With hybrid DFT (HSE06), we obtain for Ga₂Sc₂AlN₅ [R3m] (at 12 GPa) a calculated band gap of 1.81 eV.
With DFT (r2SCAN), we obtain for Mg₃CdSe₄ [P4̄3m] a K0 of 51 GPa.
With HLE16, we obtain for InGa₂Al₂N₅ [Cm] an ε∞ (isotropic average) of 4.873 and a n_avg (long-wavelength limit, mean over directions) of 2.208.
With mBEEF, we obtain for Ta₂Si [P3̄m1] a cell volume per atom of 16.9 A^3/atom.
With hybrid DFT (HSE06), we obtain for GeC [Imm2] a calculated band gap of 0.80 eV.
Calculations on MnPt [P4/mmm] with DFT (PBEsol) yield an electronic DOS in a window of about ±0.4 eV centered on the Fermi energy of 0.631 states/eV per atom and a largest atomic spin magnetic moment of 3.499 μ_B. When MnPt (P4/mmm) is measured, the ordered moment is 4.3 μB (tetragonal, for Mn, 290 K).
Calculations on Ca₄SiGe [R3̄m] with DFT (PBEsol) yield an E_form of -0.53 eV atom⁻¹.
Calculations on Li3ScBi2 [P-3m1] (on the lattice of Li3TbBi2) with DFT (r2SCAN) yield a lowest optical phonon frequency at Γ (imaginary shown as negative) of 64.34 cm⁻¹.
Calculations on Ag₂Zn₃Al [R3̄m] with PET-MAD-S 1.6 (machine-learned potential) yield a K0 of 93 GPa.
Calculations on LuFCl₂ [C2/c] (at 4 GPa) with DSH yield a calculated direct band gap of 7.975 eV.
With WC, we obtain for SrPt₂Al₉ [P6/mmm] (on the lattice of SrCo2Al9) an electronic DOS in a window of about ±0.4 eV centered on the Fermi energy of 0.339 states/eV per atom.
With HISS, we obtain for Y₂AgAuTe [P6̄m2] an electronic DOS in a window of about ±0.2 eV centered on the Fermi energy of 0.752 states/eV per atom, an elastic stiffness coefficient c11 of 87.02 GPa, an elastic stiffness coefficient c12 of 66.15 GPa, an elastic stiffness coefficient c13 of 52.36 GPa, an elastic stiffness coefficient c33 of 70.25 GPa and an elastic stiffness coefficient c44 of -10.70 GPa.
With DFT (LDA), we obtain for Hf₃TaN₄ [Pmm2] an electronic DOS in a window of about ±0.2 eV centered on the Fermi energy of 0.321 states/eV per atom.
With MACE-MPA-0 (machine-learned potential), we obtain for Sr₃TaN₃ [Cmcm] a K0 of 67 GPa.
Calculations on MgAcSiBr [R-3m] with rVV10 yield a harmonic average of the effective mass of holes over crystal directions of 0.598 m₀, an arithmetic mean of the Voigt and Reuss shear moduli of 20.61 GPa, a Hill Young's modulus EH of 51.00 GPa, an elastic stiffness coefficient c11 of 79.07 GPa and an elastic stiffness coefficient c12 of 21.01 GPa.
Calculations on TiCr5 [C2/m] (-2.4% biaxial strain in the (010) plane) with DFT (r2SCAN) yield a cell volume per atom of 11.7 A^3/atom.
With DFT (r2SCAN), we obtain for ScAsO3 [R3m] a lowest optical phonon frequency at Γ (imaginary shown as negative) of 181.0 cm⁻¹.
With PET-OMat-S (machine-learned potential), we obtain for Cs4AuBr3 [Cmmm] a cell volume per atom of 50.8 A^3/atom.
Calculations on La2CaTiO6 [R-3] with MS0 yield a cell volume per atom of 13.8 A^3/atom.
Calculations on NbS₂ [R3̄m] (-1% biaxial strain in the (0001) plane) with DFT (r2SCAN) yield an electronic DOS in a window of about ±0.2 eV centered on the Fermi energy of 0.578 states/eV per atom and a mean carrier speed at the Fermi energy of 4.549 10⁵ m/s.
With DFT (PBEsol), we obtain for TiCu4Al [Cmmm] an aggregate compressional wave velocity VP of 5.686 km s⁻¹, a S-wave velocity of the polycrystalline material of 2.864 km s⁻¹ and an elastic-constant Debye temperature TD of 411.9 K.
With PET-OMAD-S (machine-learned potential), we obtain for ZnSbAs [P3m1] (on the lattice of HgSbAs) a lowest optical phonon frequency at Γ (imaginary shown as negative) of 68.53 cm⁻¹.
With DFT (PBEsol), we obtain for HfTaPt₁₀ [C2/m] an electronic DOS in a window of about ±0.4 eV centered on the Fermi energy of 0.734 states/eV per atom.
Calculations on Ti₂W [P3̄m1] with PET-OMAD-S (machine-learned potential) yield a cell volume per atom of 15.8 A^3/atom.
Calculations on Ti₂RhAl₅ [Cmmm] with mBEEF (remark: doubtful: it includes the strain energy of another functional's geometry) yield an E_form of -0.63 eV atom⁻¹.
Calculations on InSn3C3N [Pm] with hybrid DFT (HSE06) yield an E_form of 0.61 eV atom⁻¹.
Calculations on VWCN [Pm] with mTASK yield an electronic DOS in a window of about ±0.2 eV centered on the Fermi energy of 0.092 states/eV per atom.
Calculations on SrCoZn6 [P4/mmm] with hybrid DFT (HSE06) yield an E_form of -0.07 eV atom⁻¹.
Calculations on Ti3SSe5 [P3m1] with rVV10 yield an electronic DOS in a window of about ±0.2 eV centered on the Fermi energy of 0.324 states/eV per atom, an arithmetic mean of the Voigt and Reuss shear moduli of 23.09 GPa, a Hill Young's modulus EH of 57.79 GPa, an elastic stiffness coefficient c11 of 108.5 GPa, an elastic stiffness coefficient c12 of 26.91 GPa and an elastic stiffness coefficient c13 of 17.37 GPa.
Calculations on Sn₂Ge₂RuP₄ [P1] with hybrid DFT (HSE06) yield a calculated band gap of 1.40 eV.
With SevenNet-0 (machine-learned potential), we obtain for Nb2Ru6B [Fm-3m] a lowest optical phonon frequency at Γ (imaginary shown as negative) of 10.83 cm⁻¹.
With hybrid DFT (HSE06), we obtain for famatinite Cu₃SbS₄ [I4̄2m] (-2% uniaxial strain along [100]) (remark: doubtful) a calculated direct band gap of 0.777 eV. Experiment gives unstrained Cu3SbS4 (famatinite, I-42m) a band gap of 0.74 eV (298 K).